First-principles data

ordered K2.5Rb0.5TeF (space group #139) by HSE (remark: doubtful: it includes the strain energy of another functional's geometry) => mixing energy relative to Rb3TeF and K3TeF in the Pm-3m structure 4.214 meV per atom